DFT results

Calculations on MnCoBi4 in #10 with SevenNet-l3i5 (machine-learned potential) (remark: doubtful: it relaxed to a cell whose proportions differ from the given one's by over 8%) yield a volume of 24.8 Å³ per atom. With GGA-PBEsol, we obtain for a Sb_Ge center in ordered Sn0.5Ge0.5 in #186 (substituted fraction x = 1/18) (remark: doubtful) a substitution energy of 0.39 eV.